First-principles data

HSE06 + SOC gives electrons in Th3Sb4 (I-43d) a thermopower S with 1e+18 carriers/cm³ at 600 K of 14 uV/K, a thermopower S with 1e+19 carriers/cm³ at 600 K of -25 uV/K, a thermopower S with 1e+20 carriers/cm³ at 600 K of -105 uV/K and a thermopower S with 1e+21 carriers/cm³ at 600 K of -65 uV/K.

HSE06 + SOC gives electrons in In2AsP (I-42d, no. 122) a thermopower S with 1e+18 carriers/cm³ at 600 K of -234 uV/K and a thermopower S with 1e+19 carriers/cm³ at 600 K of -89 uV/K.

r2SCAN + SOC gives holes in ScInS2 (R3m, no. 160) (remark: The undoped crystal's own electrons and holes change the coefficient by 10 μV/K or more up to 10¹⁸ per cm³ at 600 K and up to 10¹⁹ at 900 K, and the second set's often at heavier doping and lower temperature too. Those values hang on the gap, and on giving electrons and holes the same relaxation time. r2SCAN usually makes a gap too narrow. HSE06 gives these bands a gap of 0.88 eV) a thermopower S with 1e+18 carriers/cm³ at 600 K of 370 uV/K, a thermopower S with 1e+19 carriers/cm³ at 600 K of 281 uV/K and a thermopower S with 1e+20 carriers/cm³ at 600 K of 112 uV/K.

HSE06 + SOC gives electrons in CsCl-type ZrZn a thermopower S with 1e+18 carriers/cm³ at 600 K of 34 uV/K, a thermopower S with 1e+19 carriers/cm³ at 600 K of 33 uV/K, a thermopower S with 1e+20 carriers/cm³ at 600 K of 25 uV/K and a thermopower S with 1e+21 carriers/cm³ at 600 K of -57 uV/K.